{"compound": "Sn2PbSi5", "space_group": "Cmm2", "system": "+1% biaxial strain in the (001) plane", "method": "GFN1-xTB (tight binding)", "energy relative to the unstrained cell [meV/atom]": 1.501, "mean in-plane stress, positive in tension [GPa]": 0.963}